First-principles data

Formula & Space group & System & Method & Remark & Result \\
\hline
WCuIrRh & I-4m2 & - & DFT-PBEsol & - & lowest zone-center optical phonon frequency (negative if imaginary) 135.8 1/cm \\
PdMn$_{7}$ intermetallic & Fm-3m & (001) plane strained biaxially by -1% & DFT-PBEsol & doubtful & DOS within ~0.2 eV of E$_{F}$ 1.139 states/eV per atom; spin polarisation near the Fermi level 0.48 %; largest on-site spin moment 1.900 μB; strain energy per atom -34.73 meV/atom; mean in-plane normal stress in the tension-positive convention -6.325 GPa \\